1. wurtzite gallium nitride, pair made of a vacancy on the gallium sublattice and hydrogen at an interstitial site, charge -1, spin 1/2, about C1 symmetry, nucleus: Ga with 4 N at 1.92 to 1.95 Å, 1.94 Å from the atom with the most spin: PBEsol on HSE06 geometries (remark: the sign means little, as η is near 1) ⁶⁹Ga quadrupole coupling constant 8.25 MHz